Computed values

Compound, Space group, Functional, Energy relative to the composition-weighted average of NbPO5 and TaPO5 in their P4/nmm forms [meV/atom]
tetragonal Nb1 O10 P2 Ta1, P4mm, PW91, 0.732